First-principles data

Calculations on Au on Zr's site in amorphous ZrO2 (mean over sites) with r2SCAN (remark: the same calculation in HSE06 failed its lab check; a learned potential made the glass) yield an ε(0/-1) − E_v of 0.57 eV, an ε(-1/-2) − E_v of 2.25 eV, an ε(-2/-3) − E_v of 1.78 eV and an ε(-1/-3) − E_v of 2.02 eV.